Calculated properties

CsRbLi2Br2Cl2 [Amm2]; DFT (r2SCAN) (remark: doubtful: the cell and its end members may not have kept one structure); energy of mixing from CsRbLi2Br4 and CsRbLi2Cl4 in the Amm2 structure 20.23 meV/atom